{"formula": "aqueous half-reaction [Ce(NO3)(H2O)8]³⁺ + e⁻ ⇌ [Ce(NO3)(H2O)7]²⁺ + H2O", "case": "ligand, in any protonation state: nitrate", "xc": "ωB97M-V/C-PCM//B3LYP-D4 with no outer waters and a literature proton hydration energy", "remark": "the same calculation in ωB97M-V/SMD missed its lab check", "standard reduction potential E° versus the standard hydrogen electrode [V]": 3.49}
{"formula": "gas-phase dissociation ScH(NMe2)2⁻ → ScH(NMe2) + NMe2⁻", "xc": "ωB97M-V//ωB97X-D3(BJ)", "remark": "not checked against measurements", "dissociation energy (T = 0 K) [eV]": 3.58}
{"formula": "Ge segregant at the Σ11 (113)[1-10] STGB in fcc Ir", "case": "solute coverage of one atom per 0.86 nm²", "xc": "GGA-PBEsol", "remark": "only its sign in r2SCAN was checked against measurements", "Δ(2γ_int) per solute atom in the Rice-Wang model, solute in the as-cleaved position (negative = embrittling) [eV]": -1.59}
{"formula": "amorphous oxide with a metal composition of In:Ga:Zn = 4:1:1", "case": "O atom (bonded to 4 In; 3.15 Å from the defect) at an O vacancy with one H 2.9 Å away (charge -1; as H on metal; the missing O was bonded to 3 In and 1 Zn; the metals nearest to the vacant site are In at 1.9 Å, In at 2.1 Å, Zn at 2.2 Å, In at 2.2 Å and In at 3.6 Å)", "xc": "HSE06 on r²SCAN geometries", "remark": "such values missed their lab check; a learned potential made the glass; it may ionize in a larger cell; metals trap two of the electrons, and in HSE06 such forms are almost never as stable as charge +1; the sign means little, as η is near 1", "oxygen-17 quadrupolar coupling C_Q [MHz]": -1.43}